With HSE06 + SOC, we obtain for In0.3125Ga0.6875N/In0.0625Al0.875Ga0.0625N on ZnO(0001) (remark: this method failed a lab check: barrier for holes) a hole barrier from the first layer into the second of 0.716 eV.
With a dielectric-dependent hybrid + SOC, we obtain for LaScO3/KNbO3 on LaScO3(001) a hole barrier from the first layer into the second of -0.278 eV, a calculated first layer's gap of 6.17 eV and a calculated second layer's gap of 2.79 eV.
With a dielectric-dependent hybrid + SOC, we obtain for a La$_{0.5}$Bi$_{0.5}$Al$_{0.25}$Sc$_{0.75}$O$_3$/NaNbO$_3$ heterostructure, coherently strained to (001)-oriented NaNbO$_3$ a hole barrier from the first layer into the second of 0.912 eV, a calculated first layer's gap of 3.59 eV and a calculated second layer's gap of 3.53 eV.
With a dielectric-dependent hybrid + SOC, we obtain for an AgNbO$_3$/CaSnO$_3$ heterostructure, coherently strained to (001)-oriented AgNbO$_3$ a hole barrier from the first layer into the second of 1.55 eV, a calculated first layer's gap of 2.26 eV and a calculated second layer's gap of 5.10 eV.
With a dielectric-dependent hybrid + SOC, we obtain for SrSnO3/PbTiO3 on GdScO3(001) a hole barrier from the first layer into the second of -1.84 eV, a calculated first layer's gap of 4.50 eV and a calculated second layer's gap of 2.42 eV.
Calculations on BiAlO3/NaSbO3 on NdGaO3(001) with a dielectric-dependent hybrid + SOC yield a hole barrier from the first layer into the second of 1.30 eV, a calculated first layer's gap of 2.88 eV and a calculated second layer's gap of 3.60 eV.
Calculations on CaSnO3/PbTiO3 on La0.5Y0.5ScO3(001) with a dielectric-dependent hybrid + SOC yield a hole barrier from the first layer into the second of -1.89 eV, a calculated first layer's gap of 4.79 eV and a calculated second layer's gap of 2.36 eV.
Calculations on a β-(Al$_{0.125}$Ga$_{0.875}$)$_2$O$_3$/β-Al$_{1.25}$In$_{0.25}$Ga$_{0.5}$O$_3$ heterostructure, coherently strained to (001)-oriented β-Al$_{0.5}$Ga$_{1.5}$O$_3$ with a dielectric-dependent hybrid + SOC (remark: this method failed a lab check: barrier for holes) yield a hole barrier from the first layer into the second of 0.180 eV.
Calculations on a K$_{0.5}$Ag$_{0.5}$NbO$_3$/KNbO$_3$ heterostructure, coherently strained to (001)-oriented K$_{0.5}$Ag$_{0.5}$NbO$_3$ with a dielectric-dependent hybrid + SOC yield a hole barrier from the first layer into the second of 0.275 eV, a calculated first layer's gap of 2.73 eV and a calculated second layer's gap of 2.93 eV.
With HSE06 + SOC, we obtain for an AlGaN (Al content 12.5%)/GaN heterostructure, coherently strained to (0001)-oriented AlN (remark: this method failed a lab check: barrier for holes) a hole barrier from the first layer into the second of -0.117 eV.
With a dielectric-dependent hybrid + SOC, we obtain for a CaSnO$_3$/PbZr$_{0.25}$Sn$_{0.75}$O$_3$ heterostructure, coherently strained to (001)-oriented NdScO$_3$ a hole barrier from the first layer into the second of -1.22 eV, a calculated first layer's gap of 4.69 eV and a calculated second layer's gap of 3.37 eV.
With a dielectric-dependent hybrid + SOC, we obtain for a β-(Al0.125Ga0.875)2O3/β-(Al0.375Ga0.625)2O3 heterostructure, coherently strained to ($\bar{2}$01)-oriented β-(Al0.375Ga0.625)2O3 (remark: this method failed a lab check: barrier for holes) a hole barrier from the first layer into the second of 0.117 eV.
With HSE06 + SOC, we obtain for a ZnMgSe (Zn content 93.75%)/InAlP (In content 75%) heterostructure, coherently strained to (110)-oriented In$_{0.75}$Ga$_{0.25}$P a hole barrier from the first layer into the second of -0.366 eV, a calculated first layer's gap of 2.16 eV and a calculated second layer's gap of 1.96 eV.
With HSE06 + SOC, we obtain for GaAs0.5P0.5/ZnSe on Ge(110) a hole barrier from the first layer into the second of 0.773 eV, a calculated first layer's gap of 1.64 eV and a calculated second layer's gap of 2.32 eV.
With a dielectric-dependent hybrid + SOC, we obtain for β-Ga2O3/β-Al0.75In0.5Ga0.75O3 on β-Al0.75In0.5Ga0.75O3(001) (remark: this method failed a lab check: barrier for holes) a hole barrier from the first layer into the second of -0.00516 eV.
With a dielectric-dependent hybrid + SOC, we obtain for a β-(Al0.25Ga0.75)2O3/β-(Al0.75In0.25)2O3 heterostructure, coherently strained to ($\bar{2}$01)-oriented β-(Al0.25Ga0.75)2O3 (remark: this method failed a lab check: barrier for holes) a hole barrier from the first layer into the second of -0.0271 eV.
With HSE06 + SOC, we obtain for a ZnSTe (Te content 50%)/AlPSb (Sb content 31.25%) heterostructure, coherently strained to (110)-oriented GaAs a hole barrier from the first layer into the second of -0.441 eV, a calculated first layer's gap of 2.20 eV and a calculated second layer's gap of 1.41 eV.
Calculations on a GeSn (Sn content 6.25%)/GaAsSb (Sb content 50%) heterostructure, coherently strained to (110)-oriented In$_{0.325}$Ga$_{0.675}$As with HSE06 + SOC yield a hole barrier from the first layer into the second of 0.210 eV, a calculated first layer's gap of 0.148 eV and a calculated second layer's gap of 0.832 eV.
With HSE06 + SOC, we obtain for Cd0.25Zn0.75O/ZnO on ZnO(0001) (remark: this method failed a lab check: barrier for holes) a hole barrier from the first layer into the second of 0.0608 eV.
Calculations on Al0.125Ga0.875N/AlN on AlN(0001) with HSE06 + SOC (remark: this method failed a lab check: barrier for holes) yield a hole barrier from the first layer into the second of 0.778 eV.
With HSE06 + SOC, we obtain for In0.8125Ga0.1875As/In0.125Al0.75Ga0.125As0.5Sb0.5 on In0.75Al0.25As(001) a hole barrier from the first layer into the second of -0.0237 eV and a calculated first layer's gap of 0.406 eV.
With a dielectric-dependent hybrid + SOC, we obtain for NaSbO3/AgTa0.5Nb0.5O3 on LSAT(001) a hole barrier from the first layer into the second of -1.75 eV, a calculated first layer's gap of 3.63 eV and a calculated second layer's gap of 2.50 eV.
Calculations on Al0.625Ga0.375N/GaN on Al0.3125Ga0.6875N(10−10) with HSE06 + SOC (remark: this method failed a lab check: barrier for holes) yield a hole barrier from the first layer into the second of -0.537 eV.
Calculations on an AlGaN (Al content 18.75%)/AlGaN (Al content 87.5%) heterostructure, coherently strained to (0001)-oriented Al$_{0.1875}$Ga$_{0.8125}$N with HSE06 + SOC (remark: this method failed a lab check: barrier for holes) yield a hole barrier from the first layer into the second of 0.389 eV.